Computed values

- ZnO, (Na_Zn + Cu_Zn) complex, charge 0, spin 1, about Cs symmetry, nucleus: Cu with 4 O at 1.84 to 1.93 Å, part of the defect and with the most spin: r2SCAN on HSE06 geometries (remark: transition-metal guests' couplings missed their lab check; the orbital term is left out, and may be large) axial hyperfine parameter b of copper-63 (A∥ = a_iso + 2b) -36.8 MHz
- sapphire (Al2O3), (Cu_i + N_O) complex, charge +2, spin 1, about C1 symmetry, nucleus: Cu with 5 O at 1.93 to 2.01 Å, 1 N at 1.94 Å and 2 Al at 2.26 to 2.28 Å, part of the defect and with the most spin: PBEsol on HSE06 geometries (remark: transition-metal guests' couplings missed their lab check; the orbital term is left out, and may be large) axial hyperfine parameter b of copper-63 (A∥ = a_iso + 2b) -23.7 MHz